Computed values

According to TASK, O vacancy with added F near the amorphous La2O3/amorphous SiO2 interface (depth in a-La2O3 = 1.8 Å, relative to interface 1) (remark: one site in one model; the glass itself may hold the carrier; includes a wider rearrangement of the stack; the same calculation in HSE06 missed its lab check) has a transition level above valence band of amorphous La2O3 (+1/-1) of 3.98 eV.
At the r²SCAN+rVV10 level, the band of the antisymmetric deformation of CH3 bonded to C (2 modes per cell) at the reacting site after the step Hf-O-H* + ZnEt2 → Hf-O-ZnEt* + C2H6 (earlier: HfCl4 binds at O-H and loses Cl as HCl, then H2O replaces the grafted group's Cl with OH, releasing HCl (three times)) on SiO2(101) (α-cristobalite, 4.9 single silanols/nm²) (A_cell = 1.6 nm²) (remark: such values missed their lab check in r2SCAN+rVV10; the product may have lower forms) shows a harmonic wavenumber (intensity-weighted mean) of 1490 cm-1 and a harmonic wavenumber with D in place of H of 1073 cm-1.
According to r²SCAN+rVV10, a single P adatom on the Nb(110) surface (remark: this method missed its lab check on barriers) has a hopping diffusion barrier in the easiest direction of 0.601 eV.
At the r²SCAN molecular dynamics level, the recoil ejection of Al(NH2) from the surface of AlN(10-10) with a single NH2 on each outermost Al and a single H on each outermost N (0.93 nm² cell, 0 K, one simulation of a 17.25 eV kick along the outward normal to the whole Al(NH2) unit, which is anchored by 3 Al-N bonds and whose Al sits 2.49 Å below the top atom) shows a greatest force pulling the Al(NH2) back of 6.46 eV/Å, a rise of the Al(NH2) at the greatest force of 1.04 Å, an angle of its flight from the normal (as the Al(NH2) comes clear) of 25 degrees, a kinetic energy of its lateral motion (as the Al(NH2) comes clear) of 0.46 eV, a kinetic energy of its rotation and vibration (as the Al(NH2) comes clear) of 0.20 eV and a kinetic energy of the slab (as the Al(NH2) comes clear) of 3.06 eV.
At the HSE06-D3(BJ)//r²SCAN+rVV10 with a CCSD(T) cluster correction level, the reaction Si-H* + Al(OMe)3 → Si-Al(OMe)2* + MeOH (ligand exchange on a hydrogen-ended surface) on H-terminated Si(100)-(2×1) with one H per dimer atom (lateral cell size 1.18 nm²) (remark: not checked against measurements) shows an activation barrier (from the adsorbed state) of 1.13 eV, a transition-state energy (relative to the separated reactants) of 0.51 eV, a reverse barrier (from the adsorbed products) of 1.11 eV and an overall barrier (largest rise from any state to a later one, desorption included) of 1.21 eV.
At the ωB97M-V/SMD//B3LYP-D4 level, the SnF3-NHSn(OH)3 + OH⁻ reaction in water (Sn–N cleavage, cluster model of an oxidized Sn nitride surface) (1 M etchant, +3 explicit H2O, hydrolytic cleavage) (remark: this method missed its lab check; no saddle was found, so a constrained structure stands in for it; includes the metal's uptake of water; the metal may hold too few waters; forms with a further bridge, which can be much lower, were left out) shows an electronic energy of the transition state relative to the separated reactants (Sn-N breaks) of -253.9 kJ/mol.
At the r²SCAN level, an O atom (bonded to 1 In, 1 Ga and 1 Zn; 2.80 Å from the defect) at an O vacancy with one H 2.4 Å away (charge -1; as H on metal; the missing O was bonded to 2 Ga and 1 Zn; the metals nearest to the vacant site are Zn at 1.4 Å, Ga at 1.4 Å, Ga at 2.0 Å, Zn at 3.4 Å and Zn at 3.7 Å) in a-InGaZnO4 cooled at a rate of 3 × 10¹² K/s (remark: such values missed their lab check; a learned potential made the glass; it may ionize in a larger cell; metals trap two of the electrons, and in HSE06 such forms are almost never as stable as charge +1) shows a quadrupole coupling C_Q of ¹⁷O of 5.50 MHz and a field-gradient asymmetry η of 0.03.
At the rev-vdW-DF2 level, the band of the antisymmetric C-H stretch of CH3 bonded to three Ru (2 modes per cell) at the reacting site after the step NMe2* → NMe* + CH3* (earlier: NMe2 is adsorbed alone) on bare Ru(0001) (1.0 nm² cell) (remark: the product may have lower forms) shows a mean length of the stretching bonds of 1.125 Å.
According to DD-PBE0 on HSE06 geometries, Na on Mg's site next to interstitial H in MgO [Fm-3m] (charge -1, spin 1/2, about C3v symmetry, nucleus: Mg with 6 O at 2.05 to 2.14 Å, 3.45 Å from the atom with the most spin, mean of 6 alike) (remark: this charge is never the stable one) has a quadrupole coupling eQVzz/h of ²⁵Mg of -2.67 MHz and a net spin on the atom (in its Voronoi cell) of 0.001 electrons.
At the rev-vdW-DF2 on r²SCAN+rVV10 geometries level, the reaction Ge-Se + H2O → Ge-OH + H-Se of one molecule with one Ge-Se bond in GeSe in the amorphous state (lowest obtained in a survey of bonds of the same type) (remark: the same calculation in r2SCAN+rVV10 missed its lab check on reaction energies; a learned potential made the glass) shows a reaction energy (from the free gas and the empty glass, negative if favourable) of 0.03 eV.
According to RPBE ΔSCF on r²SCAN+rVV10 geometries, a C atom (bonded to H and 2 C; one of 4 alike) of adsorbed MgCp2 (with a ligand detached from its metal) on bare NiAl(110) surface (adsorbate coverage of 1.08 per nm²) (remark: its lab check passed, but had no case like this; partly dissociated, with a bond stretched by over 18%) has a core-level C 1s binding energy (from the Fermi level, calibrated to one measured line) of 283.89 eV.
At the rev-vdW-DF2 level, the band of the rock of CH2 bonded to two Mo and O (mixed with the twist of CH2 bonded to two Mo and O; one mode per cell) at the reacting site after the step OMe* → H2C=O* + H* (earlier: OMe is adsorbed alone) on bare molybdenum (110) substrate (A_cell = 1.1 nm²) (remark: such values missed their lab check in r2SCAN+rVV10; the product may have lower forms) shows a harmonic wavenumber of 532 cm-1.
At the r²SCAN level, O interstitial near the amorphous Al2O3/amorphous SiO2 interface (0.5 Å from interface 2 on the a-Al2O3 side, q = +1: 1 O + 1 Si neighbours, q = -2: 1 Al + 1 Si neighbours) (remark: one site in one model; the glass itself may hold the carrier; not converged with the cell's size; the same calculation in HSE06 missed its lab check) shows a transition level above valence band of amorphous Al2O3 (+1/0) of 0.17 eV.
At the r²SCAN+rVV10 level, a shorted capacitor of tetragonal (P4mm) BaTiO3 (001) on SrO-ended SrRuO3(001) and under SrO-ended SrMoO3(001) (17 cation planes thick, ending in TiO2, cubic perovskite SrRuO3 and cubic perovskite SrMoO3 strained to fit the film, abrupt single-domain model, polarized away from the top interface, reached by spontaneous reversal from the opposite polarity, planes counted from the interface that the polarization points away from) (remark: not checked against measurements) shows an out-of-plane polar cation-anion offset in cation plane 13 of 0.13 Å, an out-of-plane polar cation-anion offset in cation plane 14 of 0.11 Å, an out-of-plane polar cation-anion offset in cation plane 15 of 0.13 Å, an out-of-plane polar cation-anion offset in cation plane 16 of 0.12 Å and an out-of-plane polar cation-anion offset in cation plane 17 of 0.09 Å.
According to RPBE on rescaled r²SCAN geometries, a free-standing 1.14 nm thick (110) film of Cu [Fm-3m] (9 atomic layers, with 5.5 H atoms/nm² adsorbed in an ordered layer on the top face, 300 K, current along [001]) (remark: not checked against measurements) has a ballistic conductance per width of 10.7 G₀/nm, a ballistic conductance per cross-sectional area of 0.707 ×10¹⁵ S/m², a ratio to the bulk's ballistic conductance per area of 0.673, a ratio to the bulk's conductivity (at the same constant relaxation time) of 0.503 and a ratio to the clean film's ballistic conductance (along the same crystal direction) of 0.791.
At the DD-r²SCAN level, the S_C–C_i pair in 4H-carborundum (at the k site of the C sublattice, magnetization 1 μB (charge state +3) and 0 μB (charge state +2), metastable geometry in charge state +2) (remark: the pair isn't bound at some charges; such values missed their lab check) shows a relaxation energy (charge +3, from the geometry of charge +2) of 0.85 eV, a Huang Rhys factor (charge +3, from the geometry of charge +2) of 22, an effective phonon energy (charge +3, along the +3/+2 configuration coordinate) of 37 meV, a relaxation energy (charge +2, from the geometry of charge +3) of 0.69 eV, a Huang Rhys factor (charge +2, from the geometry of charge +3) of 13 and an effective phonon energy (charge +2, along the +3/+2 configuration coordinate) of 51 meV.